crystal & symmetry & system & method & remark & formation enthalpy [eV] \\
\hline
Sc$_{6}$PtSn$_{2}$ & P31m & neutral Sc vacancy (13-fold site), relative to the pure elements, supercell of 27 atoms & r²SCAN & - & 1.8 \\
In$_{4}$Se$_{3}$S & Pm & neutral S vacancy, relative to the pure elements, supercell of 32 atoms & r2SCAN+rVV10 & doubtful: it includes the strain energy of another functional's geometry & 2.8 \\
YNb$_{2}$Ru$_{3}$ & P4/mmm & neutral Ru on the Nb site, relative to the pure elements, supercell of 24 atoms & MACE-MPA-0 (machine-learned potential) & - & 1.6 \\
Ba$_{3}$FeBi$_{2}$O$_{9}$ & P-3m1 & neutral O self-interstitial, relative to the pure elements, supercell of 30 atoms & HSE & doubtful: it includes the strain energy of another functional's geometry & 1.3 \\
MgPd$_{2}$Ag & P4/mmm & neutral Mg vacancy, relative to the pure elements, supercell of 32 atoms & r²SCAN & - & 3.0 \\
Sc$_{2}$ZnO$_{4}$ & R3m & neutral Zn on the Sc site (4-fold site), relative to the pure elements, supercell of 28 atoms & LDA & doubtful: it includes the strain energy of another functional's geometry & 7.0 \\
Na$_{2}$In$_{2}$SiS$_{6}$ & Cc & neutral In on the Na site (5-fold site), relative to the pure elements, supercell of 44 atoms & GGA-PBEsol & - & 2.0 \\
Pt2PdSi4 & R-3m & neutral Si interstitial, 28-atom cell, from the pure elements & HSE & doubtful: it includes the strain energy of another functional's geometry & 0.8 \\